First-principles data

formula & space group & functional & total magnetic moment per atom [μ_B/atom] \\
\hline
La$_{4}$In$_{3}$Ga & Pmm2 & DFT (r2SCAN) & 0.07 \\
VCrPd6 & P4/mmm & DFT (r2SCAN) & 0.00 \\
RaSrCu$_{2}$O$_{4}$ & P4/mmm & DFT (r2SCAN) & 0.00 \\
CaTaWO$_{6}$ & P4$_{2}$nm & r2SCAN+U & 0.11 \\
Pu2I3F & C2/m & r2SCAN+rVV10 & 2.00 \\
KAgCoCl6 & C2 & r2SCAN+U+rVV10 & 0.00 \\
CrMnBeAl & F-43m & DFT (r2SCAN) & 0.00 \\
CrPaSi2O8 & I-4m2 & r2SCAN+U & 0.00 \\
CrTiWO6 & P42nm & r2SCAN+U & 0.44 \\
Sr$_{3}$Mn$_{2}$FeO$_{9}$ & P-3m1 & r2SCAN+U & 0.80 \\
Fe4Co3Ir & P4/mmm & DFT (r2SCAN) & 2.36 \\
Mn$_{2}$FeAlC & P4/mmm & DFT (r2SCAN) & 0.00 \\